Task: estimate the r2SCAN result for PbNb2GaSb2 (space group P-4m2).
Answer: ΔHf -0.15 eV per atom

Task: estimate the SevenNet-0 (machine-learned potential) result for RbPtO6I (space group P312, trigonal).
Answer: frequency of the lowest Γ-point optical mode (negative values denote imaginary frequencies) 61.60 1/cm